DFT results

When the dissociation of adsorbed Al(N(CH$_{3}$)$_{2}$)F into adsorbed Al(N(CH$_{3}$)$_{2}$) and adsorbed F on the Al-terminated RuAl(100) surface is calculated with harmonic transition-state theory on optB88-vdW//rev-vdW-DF2 (remark: the same calculation in rev-vdW-DF2 missed its lab check on barriers), the log₁₀ of the forward rate constant k$_{f}$ (s⁻¹) at 200 °C is 5.2, the log₁₀ of the forward rate constant k$_{f}$ (s⁻¹) at 300 °C is 6.6, the log₁₀ of the forward rate constant k$_{f}$ (s⁻¹) at 400 °C is 7.6 and the log10 of the reverse rate coefficient in s⁻¹ per surface site at 300 °C, for unit coverages of the reacting species is 8.8.
We ran HSE06 (partly with r2SCAN force constants) + Boltzmann transport (3- and 4-phonon and isotope scattering) on beta-silicon nitride (space group P6$_{3}$/m) (averaged over directions) (remark: the same calculation in r2SCAN missed its lab check; this method makes the pure crystal's conductivity far too high) and found that its phononic thermal conductivity k$_{ph}$ at 200 K is 385 W/m·K, its phononic thermal conductivity k$_{ph}$ at 300 K is 204 W/m·K, its phononic thermal conductivity k$_{ph}$ at 400 K is 135 W/m·K and its phononic thermal conductivity k$_{ph}$ at 600 K is 80.1 W/m·K. Experimentally, Si3N4 (P63/m) has a thermal conductivity of 20 W/(m K) (ceramic, 298 K, hot-pressed 1900 °C, 4 wt% Y2O3 additive).
We ran RPBE//rev-vdW-DF2 on TiBr$_{4}$* dissociation to TiBr$_{3}$* + Br* on the TiN(100) surface exposing both N and Ti and found that its barrier height from the adsorbed reactant to the transition state is 0.89 eV and its transition-state energy referenced to the vapour-phase reactant is -1.05 eV.
We ran LAK on r2SCAN geometries on an O atom (bonded to 1 In and 2 Ga; 2.78 Å from the defect) at interstitial H (charge -1; as H on metal; nearest metals Ga at 1.6 Å, In at 1.9 Å, Ga at 2.7 Å, In at 2.9 Å and Ga at 3.0 Å) in In-Ga-O in the amorphous phase (In:Ga at. ratio 1:1) (remark: such values missed their lab check; a learned potential made the glass; usually not the lowest form at this charge) and found that its electric quadrupole coupling constant C_Q of the O-17 nucleus is 4.51 MHz.